## Cl at the 52.2° Σ75 (3 -4 0)/(2 -11 10) asymmetric GB in bcc Mo, lowest arrangement found, 2.69 solute atoms per nm²
RPBE results
remark: not checked against measurements; the solute changed the boundary's structure
segregation energy from its most stable site in bulk Mo (negative if bound) (mean per solute atom): -2.85 eV